Formula & Case & Functional & Remark & (0/-1) charge transition level above the VBM at -1% strain under uniaxial stress along [110], most favorable defect orientation [eV] \\
\hline
zincblende Si$_{0.5}$Ge$_{0.5}$ & substitutional Mn on the Si site, ordered alloy, ground-state structure in each charge state & HSE & it may have changed its form; not checked against measurements & 0.280 \\